Calculated properties

Task: estimate the r²SCAN result for a sheet of NpI$_{3}$.
Answer: reciprocal of the direction-averaged inverse hole effective mass 0.616 m_0 and largest single-site spin moment (m$_{max}$) 3.970 μ_B

Q: What does LDA give for GaAlN2 in Cm (-2.4% biaxial strain in the (001) plane)?
A: The reciprocal of the direction-averaged inverse hole effective mass is 0.610 m_0.

Q: What does GLLB-SC give for NaNbWO$_{6}$ in P$\bar{4}$2$_{1}$m ((001) biaxial strain, ε = +1%)?
A: The reciprocal of the direction-averaged inverse hole effective mass is 4.568 m_0.

Task: estimate the r²SCAN result for SrHfO$_{3}$ in Cmcm (under uniaxial strain of +2% in the [100] direction).
Answer: reciprocal of the direction-averaged inverse hole effective mass 2.419 m_0, elastic strain energy 1.900 meV/atom and axial stress under uniaxial loading (tensile positive) 1.590 GPa

Q: What does rev-vdW-DF2 give for InGaAlTe$_{3}$ in Cm ((001) biaxial strain, ε = +1.6%)?
A: The reciprocal of the direction-averaged inverse hole effective mass is 0.585 m_0, the elastic strain energy is 2.642 meV/atom and the avg. in-plane stress (+ = tension) is 0.807 GPa.

Task: estimate the PBEsol+U+SOC result for Sr2Sc2O5 in P4/mmm (remark: doubtful).
Answer: reciprocal of the direction-averaged inverse hole effective mass 1.139 m_0

Task: estimate the r2SCAN+D3(BJ) result for Zr$_{2}$Sn$_{3}$S$_{4}$Se$_{6}$ in P3m1.
Answer: reciprocal of the direction-averaged inverse hole effective mass 0.300 m_0

Task: estimate the r2SCAN+D4 result for As$_{2}$S$_{3}$ in P2$_{1}$/m.
Answer: reciprocal of the direction-averaged inverse hole effective mass 0.406 m_0 and median of the energy distribution of optical transitions 2.493 eV